CuAu-type InGaAs₂, V_Ga–Sn_In, In and Ga in alternate (001) planes (the real alloy is mostly random), charge -2, atom: Sn with 4 As at 2.59 to 2.65 Å, part of the defect by PBEsol ΔSCF on r2SCAN geometries (remark: such values missed their lab check, which had only other elements; one k-point can split like atoms by about 0.3 eV) → Sn 3d XPS chemical shift vs. Sn on the In site (q = +1) -0.71 eV